Computed values

Task: estimate the r2SCAN on r2SCAN+rVV10 geometries result for a C atom (in a molecule with no bond to the surface; bonded to 2 H, C and Ga; one of 3 alike) of intact adsorbed GaEt3 on amorphous SiO2 with 4.1 Si-CH3 per nm² (coverage 0.69 per nm²) (remark: one small patch, and a learned potential made the glass).
Answer: Bader charge on C in the ground state -0.35 e, Bader charge of C with the core hole (hole charge included) -1.16 e, number of electrons gained by the adsorbate on core-hole formation from Bader analysis, which overestimates the charge transfer 0.06 and full span of initial-state C 1s XPS shifts within the set of like atoms (highest − lowest) 0.11 eV